DFT results

YPt2Ge (P63/mmc), (10-10) surface, 15.0 Å film | PET-OMat-S (machine-learned potential) | surface energy per unit area 1.55 J/m²
In1 Lu1 O3 (Pnma, #62), (001)-oriented surface, 10.8-Å-thick slab | MACE-MPA-0+D3(BJ) (machine-learned potential) | surface energy per unit area 1.69 J/m²
Hf2 In1 Pt2 Sb1 (I4̄2d, #122), (110)-oriented surface, 8.9-Å-thick slab | r²SCAN+D3(BJ) | surface energy per unit area 2.14 J/m²
Ba3Ti2O6 (I4/mmm), (101) surface, 11.7 Å film | r2SCAN meta-GGA | surface energy per unit area 0.91 J/m²
Pd3Ge4 (R-3m), (11-20) surface, 3.9 Å film | DFT (PBEsol) | surface energy per unit area 1.02 J/m²
Sm2Ti2O5S2 (I4/mmm), (101) surface, 7.5 Å film | MACE-MPA-0 (machine-learned potential) | surface energy per unit area 0.88 J/m²
Nb4 Rh1 Ta3 (P4/mmm, #123), (110)-oriented surface, 4.6-Å-thick slab | HSE06 hybrid DFT (remark: doubtful: it includes the strain energy of another functional's geometry) | surface energy per unit area 2.45 J/m²
C4 Nb2 Ti3 (C2/m, #12), (001)-oriented surface, 19.6-Å-thick slab | N12 (remark: doubtful: it includes the strain energy of another functional's geometry) | surface energy per unit area 2.63 J/m²
Cs2CuAuCl2Br4 (I4/mmm), (100) surface, 14.9 Å film | SCAN+rVV10 (remark: doubtful: it includes the strain energy of another functional's geometry) | surface energy per unit area 0.21 J/m²
Mo1 W6 (I4/mmm, #139), (100)-oriented surface, 6.3-Å-thick slab | EAM (force field) | surface energy per unit area 2.92 J/m²
Ag1 Au2 (Pnma, #62), (100)-oriented surface, 5.8-Å-thick slab | HISS (remark: doubtful: it includes the strain energy of another functional's geometry) | surface energy per unit area 1.06 J/m²
Cd3 S2 Te2 Zn1 (P3m1, #156), (112̄0)-oriented surface, 8.5-Å-thick slab | MACE-MPA-0+D3(BJ) (machine-learned potential) | surface energy per unit area 0.34 J/m²
B1 Hf3 Se3 (P2₁/m, #11), (010)-oriented surface, 7.1-Å-thick slab | HSE06 hybrid DFT (remark: doubtful: it includes the strain energy of another functional's geometry) | surface energy per unit area 1.50 J/m²
Ga3 Pd1 Sc2 (P6₃/mmc, #194), (101̄0)-oriented surface, 4.6-Å-thick slab | DFT (PBEsol) | surface energy per unit area 1.36 J/m²
Bi1 La2 S1 (R3̄m, #166), (101̄0)-oriented surface, 7.6-Å-thick slab | r²SCAN+SOC (remark: doubtful: it includes the strain energy of another functional's geometry) | surface energy per unit area 0.99 J/m²
Mg5Cu4Zn (P4/mmm), (110) surface, 8.8 Å film | DFT (PBEsol) | surface energy per unit area 1.00 J/m²
Th1 Zn4 (I4/mmm, #139), (100)-oriented surface, 8.4-Å-thick slab | HSE06 hybrid DFT (remark: doubtful: it includes the strain energy of another functional's geometry) | surface energy per unit area 1.40 J/m²
La3 Pt2 Rh1 Sn3 (P6̄2m, #189), (101̄0)-oriented surface, 19.7-Å-thick slab | PET-MAD-S 1.6 (machine-learned potential) | surface energy per unit area 1.10 J/m²
Bi2 Cl1 S4 Sc1 (C2/m, #12), (010)-oriented surface, 7.8-Å-thick slab | DFT (PBEsol) | surface energy per unit area 0.50 J/m²
Sr2Ca (I4/mmm), (110) surface, 8.7 Å film | r²SCAN+D4 | surface energy per unit area 0.41 J/m²
copper aluminium diselenide (P4₂/m, #84), (101)-oriented surface, 12.5-Å-thick slab | DFT (PBEsol) | surface energy per unit area 0.40 J/m²
Ba2 F1 N1 (R3̄m, #166), (101̄0)-oriented surface, 3.4-Å-thick slab | DFT-LDA (remark: doubtful: it includes the strain energy of another functional's geometry) | surface energy per unit area 0.96 J/m²
SnGe3Se3Te (R3m), (11-20) surface, 4.0 Å film | DFT (PBEsol) | surface energy per unit area 0.26 J/m²
N2 O3 Zr8 (C2/m, #12), (110)-oriented surface, 11.0-Å-thick slab | DFT (PBEsol) | surface energy per unit area 2.13 J/m²